Simulation summary

[r2SCAN] Zr₂Co₃NiSi₄ in C222: magnetic moment per atom = 0.09 μ_B/atom
[LDA] plutonium bismuthide in Fm3̄m: magnetic moment per atom = 2.52 μ_B/atom
[r2SCAN] Sr₃HfFeRuO₉ in P3m1 (remark: doubtful): magnetic moment per atom = 0.27 μ_B/atom
[TM] TaZrTi₂O₈ in P422: magnetic moment per atom = 0.08 μ_B/atom